Q: What does r²SCAN give for CaMgAuAl (C2/m, no. 12)?
A: The real part of the relative permittivity at 633 nm is -5.5 and the imaginary permittivity ε″ at 633 nm is 16.

Q: What does r²SCAN give for Sc6ZnAs2 (P-62m)?
A: The real part of the relative permittivity at 633 nm is -1.1 and the imaginary permittivity ε″ at 633 nm is 16.